Simulation summary

Compound; Space group; Functional; Theoretical density [g/cm^3]; Energy relative to competing phases [meV per atom]; Cohesive energy (E_coh) [eV/atom]; Density of states at the Fermi energy [per eV per atom]
cubic Ag-Zr-Al compound Ag₂ZrAl; Fm3̄m, #225; r2SCAN meta-GGA; 7.72; 111; 3.92; 0.33